RuBr3Cl (Cmcm) | r2SCAN+rVV10 | minimum Ru–Cl interatomic distance: 2.27 Å | minimum Ru–Br interatomic distance: 2.40 Å
MnTi3P6O24 (R3, rhombohedral) | r2SCAN+U | minimum P–O interatomic distance: 1.51 Å | minimum Mn–O interatomic distance: 1.86 Å | minimum Ti–O interatomic distance: 1.91 Å
Sn3NiMn2 (Cmmm, orthorhombic) | r2SCAN meta-GGA | minimum Ni–Sn interatomic distance: 2.71 Å | minimum Mn–Ni interatomic distance: 2.72 Å | minimum Mn–Sn interatomic distance: 2.72 Å
Na2MnI5 (Cm) | r2SCAN+U+rVV10 | minimum Mn–I interatomic distance: 2.74 Å | minimum Na–I interatomic distance: 3.07 Å
C12H24Ba2Cl2N4NiO18 (P-1, triclinic) | r2SCAN+U+rVV10 | minimum O–H interatomic distance: 0.97 Å | minimum C–H interatomic distance: 1.08 Å | minimum C–O interatomic distance: 1.24 Å | minimum C–N interatomic distance: 1.33 Å | minimum Ni–N interatomic distance: 2.04 Å | minimum H–Cl interatomic distance: 2.09 Å
CuAu3Zn4 (R-3m) | r2SCAN meta-GGA | minimum Au–Zn interatomic distance: 2.59 Å | minimum Cu–Zn interatomic distance: 2.65 Å
ZnCu2B2O6 (P21/c, monoclinic) | r2SCAN meta-GGA | minimum B–O interatomic distance: 1.33 Å | minimum Cu–O interatomic distance: 1.87 Å | minimum Zn–O interatomic distance: 2.03 Å
Na2B2S7 (C2/c) | r2SCAN meta-GGA | minimum B–S interatomic distance: 1.90 Å | minimum Na–S interatomic distance: 2.93 Å
MoLiCsF6 (C2, monoclinic) | r2SCAN+U | minimum Mo–F interatomic distance: 1.94 Å | minimum Li–F interatomic distance: 1.98 Å | minimum Cs–F interatomic distance: 2.94 Å
PdNdAs (P63/mmc, hexagonal) | r2SCAN meta-GGA | minimum Pd–As interatomic distance: 2.51 Å | minimum Nd–Pd interatomic distance: 3.19 Å
Zn9Cu2Y3 (Immm, orthorhombic) | r2SCAN meta-GGA | smallest zinc–zinc separation d_min: 2.49 Å | minimum Cu–Zn interatomic distance: 2.53 Å | minimum Y–Zn interatomic distance: 2.98 Å
K3SiNO3F6 (P63/mmc, hexagonal) | r2SCAN meta-GGA | minimum N–O interatomic distance: 1.25 Å | minimum Si–F interatomic distance: 1.69 Å | minimum K–F interatomic distance: 2.82 Å | minimum K–O interatomic distance: 2.82 Å
C23H40N2O5 (P1) | r2SCAN+rVV10 | minimum H–N interatomic distance: 1.02 Å | minimum C–H interatomic distance: 1.08 Å | minimum C–O interatomic distance: 1.22 Å
Pt3BaP (P4/nmm, tetragonal) | r2SCAN meta-GGA | minimum Pt–P interatomic distance: 2.30 Å | minimum Ba–Pt interatomic distance: 3.08 Å
AlTl2F5 (Cmcm, orthorhombic) | r2SCAN meta-GGA | minimum Al–F interatomic distance: 1.79 Å | minimum Tl–F interatomic distance: 2.90 Å
CuAgTl2F8 (P-1, triclinic) | r2SCAN meta-GGA | minimum Cu–F interatomic distance: 1.87 Å | minimum Tl–F interatomic distance: 2.25 Å | minimum Ag–F interatomic distance: 2.27 Å
Fe2SrC2 (I4/mmm, tetragonal) | r2SCAN meta-GGA | minimum Fe–C interatomic distance: 1.92 Å | minimum Sr–C interatomic distance: 3.10 Å
Rb6GeF12 (R-3) | r2SCAN meta-GGA | minimum Ge–F interatomic distance: 1.81 Å | smallest fluorine–fluorine separation d_min: 2.35 Å | minimum Rb–F interatomic distance: 2.71 Å
Sr6CuSb2 (P-62m) | r2SCAN+rVV10 | minimum Sr–Cu interatomic distance: 3.27 Å | minimum Sr–Sb interatomic distance: 3.37 Å
SrTlSeI (R3m, rhombohedral) | r2SCAN+rVV10 | minimum Sr–Se interatomic distance: 3.05 Å | minimum Tl–Se interatomic distance: 3.18 Å | minimum Sr–I interatomic distance: 3.33 Å
AlCoMnSi (Pmmm, orthorhombic) | r2SCAN meta-GGA | minimum Co–Al interatomic distance: 2.42 Å | minimum Mn–Si interatomic distance: 2.42 Å
GaZn3Au6 (P21/m, monoclinic) | r2SCAN meta-GGA | minimum Au–Ga interatomic distance: 2.56 Å | minimum Au–Zn interatomic distance: 2.61 Å
FeTi3B7 (Cmcm, orthorhombic) | r2SCAN meta-GGA | smallest boron–boron separation d_min: 1.68 Å | minimum Fe–B interatomic distance: 2.10 Å | minimum Ti–B interatomic distance: 2.32 Å
Sn2Bi2Se5 (P-3m1, trigonal) | r2SCAN+rVV10 | minimum Bi–Se interatomic distance: 2.85 Å | minimum Sn–Se interatomic distance: 2.97 Å
ZrHf2O (Cc, monoclinic) | r2SCAN meta-GGA | minimum Hf–O interatomic distance: 2.24 Å | minimum Zr–O interatomic distance: 2.27 Å
ErNbO4 (C2/c) | r2SCAN meta-GGA | minimum Nb–O interatomic distance: 1.85 Å | minimum Er–O interatomic distance: 2.29 Å
RuAgNa2F8 (Cmmm, orthorhombic) | r2SCAN meta-GGA | minimum Ru–F interatomic distance: 1.89 Å | minimum Ag–F interatomic distance: 2.03 Å | minimum Na–F interatomic distance: 2.21 Å
MnCuLa2Se5 (Cmc21, orthorhombic) | r2SCAN meta-GGA | minimum Cu–Se interatomic distance: 2.39 Å | minimum Mn–Se interatomic distance: 2.59 Å | minimum La–Se interatomic distance: 3.04 Å
C18H16N2O2 (Pnc2, orthorhombic) | r2SCAN+rVV10 | minimum C–H interatomic distance: 1.09 Å | minimum C–O interatomic distance: 1.23 Å | smallest carbon–carbon separation d_min: 1.38 Å | minimum C–N interatomic distance: 1.39 Å
InNa3Sb2 (P21/c, monoclinic) | r2SCAN+rVV10 | minimum In–Sb interatomic distance: 2.86 Å | minimum Na–Sb interatomic distance: 3.04 Å
MnRh5 (Cmmm) | r2SCAN meta-GGA | minimum Mn–Rh interatomic distance: 2.68 Å | smallest rhodium–rhodium separation d_min: 2.68 Å
La6Ge2Si (Immm) | r2SCAN meta-GGA | smallest germanium–germanium separation d_min: 2.48 Å | minimum La–Ge interatomic distance: 3.08 Å | minimum La–Si interatomic distance: 3.15 Å